First-principles data

- (110) face of InAs with no preadsorbed species, etch step *In + *AsH2 + HF(g) → *In-F + AsH3(g) (HF turning AsH2 into AsH3; once the site has reacted with 2 HF), 1.57 nm² supercell: rev-vdW-DF2//r2SCAN+rVV10 (remark: not checked against measurements; a higher saddle may lie on the way; the saddle covers only a later part of the step; the saddle covers only part of the step) reverse barrier (from the adsorbed products) 0.03 eV
- undercoordinated Si atom with one dangling bond and one bond each to Ge, O and Si in the vicinity of the interface of SiO2 with strained Si0.5Ge0.5(001) lattice-matched to Si, 0.7 Å into the Si0.5Ge0.5 from interface 2, total charge -1, reaction: Si-H + H in a bond of the channel → bare Si + H2: hybrid DFT (HSE06) (remark: one path at one site in one model; the bonds that change differ from those named; the products have a lower arrangement; this method missed its lab check) reverse barrier 0.19 eV, reaction energy (final less initial state) 1.03 eV
- bare θ-TaN(0001), ending in Ta, etch step NF3(g) → 2 F (each on 3 Ta) + NF (on 3 Ta) (NF3 breaking its N-F bond), 0.89 nm² cell: RPBE//r2SCAN+rVV10 (remark: not checked against measurements; the surface is metastable, as it has a lower form) reverse barrier 10.08 eV
- Cl/Si0.5Ge0.5(100)-(2×1) at a coverage of one Cl on each dimer atom, etch step (*Ge)GeCl3 + H(g) → *Ge• + GeHCl3(g) (H• breaking the last Ge-Ge back bond; once the site has reacted with 2 Cl2), at a site with one Ge that starts bonded to Cl at 2.17, Cl at 2.17, Cl at 2.19 and Ge at 2.57 Å, whose 2.57 Å bond breaks, 1.22 nm² cell: RPBE//r2SCAN+rVV10 (remark: r2SCAN+rVV10 missed its lab check on barriers; a lower path may exist; includes the strain of a crowded layer; may include the relief of strain in an etched pit; one random arrangement of the alloy; semilocal DFT tends to lower or remove radicals' barriers) reverse barrier (from the adsorbed products) 4.85 eV